Calculated properties

Crystal; Symmetry; Case; Method; Result
Rb2Tl2PdSn2Te9; Fmmm; -; r2SCAN+rVV10; bulk modulus B 24 GPa
MnB4; Pnnm; (101) surface plane; DFT (r2SCAN); workfunction 4.93 eV
Tb2Ni6ZnAl8Si; Cmmm; -; DFT (r2SCAN); "phonon-limited resistivity along the most conductive direction at room temperature 7.43 uOhm cm; ratio of the largest to the smallest principal resistivity 3.13; electrical resistivity due to phonon scattering at 77 K, calculated with Ziman's formula and the r2SCAN functional 1.69 uOhm cm; phonon-limited temperature coefficient of resistivity α (r2SCAN, 300 K) 0.383 % per K; r2SCAN Drude scattering time τ at room temperature 22.6 fs; plasma energy ħω_p (r2SCAN) 4.02 eV"
TiNbO3N; Imm2; -; DFT (r2SCAN); ΔE_f -2.59 eV atom⁻¹